Simulation summary

## Na2ZrTeO6 in R-3
PBEsol results
bulk modulus K: 139 GPa